Computed values

Hf6ON (space group No. 148), temperature: 300, grain: 20, mass of: O, mass: 64.0 / Boltzmann equation in r²SCAN, with O's mass set to 64 (remark: without scattering by electrons; metallic, and in good metals electrons carry most of the heat; the lattice part leaves out scattering by electrons, so may be too high) / b-direction κph at 300 K from the Peierls–Boltzmann equation at the r²SCAN level, with one element assigned a different atomic mass 10.85 W m-1 K-1 / κph ∥ c (300 K, phonon BTE, DFT-r2SCAN, modified mass for one element) 13.15 W m-1 K-1 / direction-averaged κL (20 nm grains, 300 K, r²SCAN phonon BTE, one element's mass changed) 4.02 W m-1 K-1
Y2Sc2Tl2O (space group No. 139), temperature: 300, mass of: Tl, mass: 69.7 / Boltzmann equation in r²SCAN, with Tl's mass set to 69.7 (remark: without scattering by electrons; metallic, and in good metals electrons carry most of the heat; the lattice part leaves out scattering by electrons, so may be too high) / b-direction κph at 300 K from the Peierls–Boltzmann equation at the r²SCAN level, with one element assigned a different atomic mass 9.22 W m-1 K-1 / κph ∥ c (300 K, phonon BTE, DFT-r2SCAN, modified mass for one element) 3.18 W m-1 K-1
luzonite Cu3AsS4, temperature: 300, mass of: As, mass: 10.8 / Boltzmann equation in r²SCAN+rVV10, with As's mass set to 10.8 (remark: without scattering by electrons) / b-direction κph at 300 K from the Peierls–Boltzmann equation at the r²SCAN level, with one element assigned a different atomic mass 5.92 W m-1 K-1 / κph ∥ c (300 K, phonon BTE, DFT-r2SCAN, modified mass for one element) 5.19 W m-1 K-1
Sc2SiTe (space group No. 166), temperature: 300, mass of: Te, mass: 45.0 / Boltzmann equation in r²SCAN, with Te's mass set to 45 (remark: without scattering by electrons; metallic, and in good metals electrons carry most of the heat; the lattice part leaves out scattering by electrons, so may be too high) / b-direction κph at 300 K from the Peierls–Boltzmann equation at the r²SCAN level, with one element assigned a different atomic mass 24.21 W m-1 K-1 / κph ∥ c (300 K, phonon BTE, DFT-r2SCAN, modified mass for one element) 23.21 W m-1 K-1
MgMnTe2 (space group No. 115), temperature: 300, mass of: Mg, mass: 127.6 / Boltzmann equation in r²SCAN, with Mg's mass set to 127.6 (remark: without scattering by spins) / b-direction κph at 300 K from the Peierls–Boltzmann equation at the r²SCAN level, with one element assigned a different atomic mass 7.06 W m-1 K-1 / κph ∥ c (300 K, phonon BTE, DFT-r2SCAN, modified mass for one element) 7.20 W m-1 K-1